[PBE] Rh3Cu [No. 47], at the lattice parameters of Pt3Cu: DOS near E_F (about ±0.2 eV) = 1.575 states/eV per atom, average electron speed at the Fermi level = 2.431 10⁵ m/s